DFT results

Formula  Space group  System  Method  Result
GaInLi2Te4  I-4  -  r2SCAN + SOC  VB split-off energy 0.85 eV; spin-splitting energy ΔE (VB) 0.00 meV; linear spin-splitting coefficient for holes 0.16 eV Å; spin-orbit-induced spin splitting in the conduction band 38 meV; conduction-band spin-splitting coefficient α 0.63 eV Å
Cr3InZn2S8  R-3m  -  r2SCAN  electron mass m* in the basal (ab) plane 0.75 m_e; effective mass of electrons along the crystallographic c axis 1.8 m_e
SnMgRb  C2/m  Mössbauer hyperfine parameters of 119Sn  r2SCAN  Sn Mössbauer isomer shift with respect to CaSnO3 or SnO2 2.05 mm/s; ΔEQ(Sn) -2.09 mm/s; Sn-site Vzz 25.2 ×10²¹ V/m²; tin electric field gradient (EFG) asymmetry parameter 0.06
Zr6AgC4  Cmcm  -  r2SCAN  g(EF) 0.38 per eV per atom